amorphous InGaZnO4 generated with a cooling rate of 270 K/ps, In atom (bonded to 5 O at 2.08 to 2.20 Å), melt-quench model no. 8, without defects | r2SCAN with semicore states (remark: such values missed their lab check, which had only other elements; a learned potential made the glass) | ¹¹⁵In quadrupolar coupling constant C_Q 287 MHz